DFT results

Within B2GP-PLYP-D3(BJ)//ωB97X-D3(BJ), the gas-phase dissociation InMe3(PH3) → InMe2(PH3) + CH3 (remark: not checked against measurements) is found to have a bond dissociation energy at 0 K of 2.73 eV. the gas-phase dissociation BF2(NH2) → BF2 + NH2 was studied in r2SCAN-D4//ωB97X-D3(BJ) (remark: not checked against measurements), where its bond dissociation energy at 0 K equals 5.53 eV. SnH(OH)3 → Sn(OH)3 + H (gas phase) was studied in r2SCAN-D4//ωB97X-D3(BJ) (remark: not checked against measurements), where its bond dissociation energy at 0 K equals 2.85 eV. Within CCSD(T)//ωB97X-D3(BJ), GeOF2 → GeF2 + O (gas phase) (remark: not checked against measurements) is found to have a bond dissociation energy at 0 K of 3.03 eV. Within B2GP-PLYP-D3(BJ)//ωB97X-D3(BJ), the gas-phase dissociation NC4H8 → C4H7N (SMILES C1=NCCC1) + H (parent molecule: the neutral radical of the pyrrolidino ligand) (remark: not checked against measurements) is found to have a bond dissociation energy at 0 K of 1.21 eV. Within CCSD(T)//ωB97X-D3(BJ), the reaction Rh(CO)(PF3)(g) → Rh(PF3)(g) + CO(g) (remark: not checked against measurements; some of this molecule's thresholds have a large triples correction) is found to have a bond dissociation energy at 0 K of 1.47 eV. Within PBE0-D3(BJ)//ωB97X-D3(BJ), C2F3Br → CF2CBr + F (gas phase) (parent molecule: bromotrifluoroethylene) (remark: not checked against measurements) is found to have a bond dissociation energy at 0 K of 4.91 eV. Within ωB97M-V//ωB97X-D3(BJ), the gas-phase dissociation BH2Et → BH2 + C2H5 (remark: not checked against measurements) is found to have a bond dissociation energy at 0 K of 4.41 eV. Within B2GP-PLYP-D3(BJ)//ωB97X-D3(BJ), the reaction SiH3SiH(g) → SiH(g) + SiH3(g) (remark: not checked against measurements) is found to have a bond dissociation energy at 0 K of 2.57 eV. Within r2SCAN-D4//ωB97X-D3(BJ), SiHCl2 → SiCl2 + H (gas phase) (remark: not checked against measurements) is found to have a bond dissociation energy at 0 K of 2.21 eV. RhCl2 → RhCl + Cl (gas phase) was studied in CCSD(T)//ωB97X-D3(BJ) (remark: not checked against measurements), where its bond dissociation energy at 0 K equals 3.18 eV. the gas-phase dissociation YCl2(SMe) → YCl2 + SMe was studied in CCSD(T)//ωB97X-D3(BJ) (remark: not checked against measurements), where its bond dissociation energy at 0 K equals 3.77 eV. the gas-phase dissociation SnMe3(SiMe3) → SnMe2(SiMe3) + CH3 was studied in r2SCAN-D4//ωB97X-D3(BJ) (remark: not checked against measurements), where its bond dissociation energy at 0 K equals 2.59 eV. Within CCSD(T)//ωB97X-D3(BJ), the gas-phase dissociation InMe(CF3) → In(CF3) + CH3 (remark: not checked against measurements) is found to have a bond dissociation energy at 0 K of 0.87 eV. the reaction Ti(NH2)2(g) → Ti(NH2)(g) + NH2(g) was studied in CCSD(T)//ωB97X-D3(BJ) (remark: not checked against measurements), where its bond dissociation energy at 0 K equals 4.21 eV. Within PBE0-D3(BJ)//ωB97X-D3(BJ), the gas-phase dissociation SbH2(OiPr) → SbH2 + OiPr (remark: not checked against measurements) is found to have a bond dissociation energy at 0 K of 2.61 eV. the gas-phase dissociation SnMe2F2 → SnMe2F + F was studied in r2SCAN-D4//ωB97X-D3(BJ) (remark: not checked against measurements), where its bond dissociation energy at 0 K equals 5.14 eV. the gas-phase dissociation PdCp → Pd + Cp was studied in B2GP-PLYP-D3(BJ)//ωB97X-D3(BJ) (remark: not checked against measurements; a structure keeps a stray imaginary mode), where its bond dissociation energy at 0 K equals 1.89 eV. the dissociation of gaseous Ru(C6H6) into Ru and C6H6 was studied in PBE0-D3(BJ)//ωB97X-D3(BJ) (remark: not checked against measurements; an atom's spin-orbit lowering may be too small), where its bond dissociation energy at 0 K equals 1.77 eV. the reaction Fe(CO)3(NH3)(g) → Fe(CO)2(NH3)(g) + CO(g) was studied in r2SCAN-D4//ωB97X-D3(BJ) (remark: not checked against measurements), where its bond dissociation energy at 0 K equals 1.83 eV. the gas-phase dissociation Nb(O)Me2 → Nb(O)Me + CH3 was studied in B2GP-PLYP-D3(BJ)//ωB97X-D3(BJ) (remark: not checked against measurements), where its bond dissociation energy at 0 K equals 2.97 eV. Within CCSD(T)//ωB97X-D3(BJ), the gas-phase dissociation GeH2(iBu) → GeH(iBu) + H (remark: not checked against measurements) is found to have a bond dissociation energy at 0 K of 2.39 eV. Within B2GP-PLYP-D3(BJ)//ωB97X-D3(BJ), SnF2Br → SnF2 + Br (gas phase) (remark: not checked against measurements) is found to have a bond dissociation energy at 0 K of 1.01 eV. Within ωB97M-V//ωB97X-D3(BJ), VO2F → VOF + O (gas phase) (remark: not checked against measurements; unsure, as CCSD(T) disagrees) is found to have a bond dissociation energy at 0 K of 5.10 eV. Within r2SCAN-D4//ωB97X-D3(BJ), RuFCl2 → RuCl2 + F (gas phase) (remark: not checked against measurements) is found to have a bond dissociation energy at 0 K of 3.70 eV. Within ωB97M-V//ωB97X-D3(BJ), SiH3(CF3) → SiH2(CF3) + H (gas phase) (remark: not checked against measurements) is found to have a bond dissociation energy at 0 K of 3.98 eV. the reaction ZrF4(OH2)(g) → ZrF4(g) + H2O(g) was studied in PBE0-D3(BJ)//ωB97X-D3(BJ) (remark: not checked against measurements), where its bond dissociation energy at 0 K equals 0.65 eV. Within B2GP-PLYP-D3(BJ)//ωB97X-D3(BJ), the reaction ZrCl3(NC4H8)(g) → ZrCl3(g) + NC4H8(g) (ligand: pyrrolidino) (remark: not checked against measurements) is found to have a bond dissociation energy at 0 K of 4.00 eV. Within B2GP-PLYP-D3(BJ)//ωB97X-D3(BJ), the gas-phase dissociation GeMe2I → GeMeI + CH3 (remark: not checked against measurements) is found to have a bond dissociation energy at 0 K of 1.73 eV. the gas-phase dissociation ZrMe2 → ZrMe + CH3 was studied in B2GP-PLYP-D3(BJ)//ωB97X-D3(BJ) (remark: not checked against measurements; a ground state's spin is unsure; spin-contaminated), where its bond dissociation energy at 0 K equals 2.97 eV. the gas-phase dissociation Te(SiMe3) → Te + SiMe3 was studied in ωB97M-V//ωB97X-D3(BJ) (remark: not checked against measurements), where its bond dissociation energy at 0 K equals 2.97 eV. Within PBE0-D3(BJ)//ωB97X-D3(BJ), the gas-phase dissociation TiCl2(NEtMe) → TiCl2 + NEtMe (remark: not checked against measurements) is found to have a bond dissociation energy at 0 K of 3.36 eV.